The (010) surface of Ag2H2F5 in Immm (9.6 Å film) was studied in r2SCAN+SOC (remark: doubtful: it includes the strain energy of another functional's geometry), where its surface energy equals 0.18 J/m². Within DFT (r2SCAN), a (100) slab of GeSc2Te4 in I-4m2 (8.7 Å film) is found to have an electron affinity of 4.14 eV. Within r2SCAN+D3(BJ)-ATM, P replacing O (P(O)) in Sr4IrO6 in R-3c (1 in 24) is found to have a calculated widest gap near the Fermi level of 1.165 eV and a calculated gap between filled and empty levels of 0.131 eV. Al replacing Hg (Al(Hg)) (next to 2 Se and 2 Te) in ordered Mg0.25Hg0.75Se0.5Te0.5 in Pmm2 (1 in 12) was studied in hybrid DFT (HSE06), where its calculated widest gap near the Fermi level equals 0.475 eV and its calculated gap between filled and empty levels equals 0.000 eV. Within DFT-PBEsol, a (001) slab of LaCuGe2 in Cmcm (6.3 Å film) is found to have a density of states within about 0.2 eV of the Fermi level of 0.695 states/eV per atom. Within HSE06+D3, La4H8Br3Cl in Pm is found to have a mean distance from Br to its 7 nearest neighbours of 3.110 Å and a mean distance from Cl to its 7 nearest neighbours of 2.977 Å. Within PET-OMAD-S (machine-learned potential), neutral W on the Ta site (W(Ta)) (3-fold site) in Ta2NbWC3 in R3m (28-atom cell, from the pure elements) is found to have a formation energy of 0.80 eV. A (100) slab of Li2BaAs2 in I4/mmm (13.5 Å film) was studied in WC (remark: doubtful: it includes the strain energy of another functional's geometry), where its surface energy equals 0.86 J/m². Within TASK, Ir replacing Pt (Ir(Pt)) in Cu3Au-type TiPt3 (1 in 24) is found to have a density of states within about 0.4 eV of the Fermi level of 0.463 states/eV per atom. Within DFT-PBEsol, substitutional Cr (Cr(Au)) in body-centered cubic Au (12.5% Cr) is found to have a lattice constant a of 3.231 Å, a mean distance from the doped site to its 8 nearest neighbours of 2.813 Å and a change in volume per atom of -1.229 %. CsYbS2 in R-3m was studied in hybrid DFT (HSE06) (remark: doubtful: two programs disagree under PBEsol; 4f levels left out), where its calculated band gap equals 3.05 eV. Within AM05, a (100) slab of ordered Rb0.5K0.5SbS2 in C2 (7.6 Å film) (remark: doubtful: it includes the strain energy of another functional's geometry) is found to have a surface energy of 0.19 J/m². Within MACE-MPA-0 (machine-learned potential), a (100) slab of ScRhPtIn in I-4m2 (6.4 Å film) is found to have a surface energy of 1.32 J/m². Neutral Te on the S site (Te(S)) (site 3 of 7) in ordered TaWS3.5Te0.5 in P3m1 (36-atom cell) was studied in r2SCAN+D3(BJ), where its mean outward shift of the defect site's first shell of neighbours equals 0.131 Å and its largest shift of a host atom equals 0.154 Å. Zr6TiBi2 in P-62m was studied in WC, where its density of states within about 0.4 eV of the Fermi level equals 0.850 states/eV per atom. Within OFR2, Fe6GaGe in P-6m2 is found to have a density of states within about 0.4 eV of the Fermi level of 0.628 states/eV per atom, a spin polarisation near the Fermi level of -13.31 % and a largest spin moment on one atom of 2.232 μB. Within HISS, a neutral La vacancy (site 1 of 3) in SrLa3Ti4O12 in Pmm2 (40-atom cell) is found to have a density of states within about 0.4 eV of the Fermi level of 0.225 states/eV per atom. Within hybrid DFT (HSE06), neutral P on the Mg site (P(Mg)) in MgAgP in F-43m (24-atom cell, from the pure elements) (remark: doubtful: it includes the strain energy of another functional's geometry) is found to have a formation energy of 4.01 eV. Within MACE-MPA-0+D3(BJ) (machine-learned potential), Si replacing As (Si(As)) in As2Te3 in P-1 (1 in 14) (remark: doubtful) is found to have a substitution energy of 0.17 eV. A (100) slab of Pd6CuZn2 in Fmmm (8.0 Å film) was studied in hybrid DFT (HSE06) (remark: doubtful), where its density of states within about 0.2 eV of the Fermi level equals 0.292 states/eV per atom. The (010) surface of Na2US3 in C2/m (11.9 Å film) was studied in DFT (r2SCAN) (remark: doubtful: it includes the strain energy of another functional's geometry), where its surface energy equals 1.07 J/m². Within DFT (r2SCAN), I replacing Cl (I(Cl)) in K4MnCl6 in Im-3m (1 in 18) is found to have a lattice constant a of 8.914 Å, a mean distance from the doped site to its nearest neighbour of 2.890 Å and a change in volume per atom of 1.130 %. A neutral S-site vacancy (V(S)) (2-fold site) in TlHfS2F in P21/m (30-atom cell) was studied in hybrid DFT (HSE06), where its mean outward shift of the defect site's first shell of neighbours equals 0.429 Å and its largest shift of a host atom equals 0.467 Å. Within DFT (r2SCAN), a (100) slab of Ta2WB2 in P4/mbm (18.2 Å film) is found to have a surface energy of 3.92 J/m². The (010) surface of In4PAs3 in Cm (8.5 Å film) was studied in DFT (LDA), where its calculated smallest direct gap equals 0.928 eV. Within r2SCAN+D3(BJ), the (10-10) surface of Au3CuIn2Sn6 in P-3m1 (11.4 Å film) is found to have a calculated band gap of 0.00 eV. The (101) surface of CrN in I4/m (8.5 Å film) was studied in SOGGA (remark: doubtful: it includes the strain energy of another functional's geometry), where its surface energy equals 1.77 J/m². Zr replacing Sc (Zr(Sc)) in MgCu2-type ScNi2 (1 in 8) was studied in MACE-MPA-0 (machine-learned potential), where its substitution energy equals 0.20 eV. Within PET-MAD-S 1.6 (machine-learned potential), neutral Se on the Pb site (Se(Pb)) (site 2 of 3) in Pb3SnSSe3 in R3m (32-atom cell, from the pure elements) is found to have a formation energy of 2.71 eV. Ba6GaBiSb in P-6 was studied in PET-MAD-S 1.6 (machine-learned potential), where its volume equals 42.8 Å³ per atom. Neutral interstitial Cu (Cu(i)) in LaNbO4 in P2/c (24-atom cell, from the pure elements) was studied in AM05 (remark: doubtful: it includes the strain energy of another functional's geometry), where its formation energy equals 3.51 eV. A (001) slab of CaCuO2 in Cmcm (7.7 Å film) was studied in hybrid DFT (HSE06), where its calculated smallest direct gap equals 1.272 eV.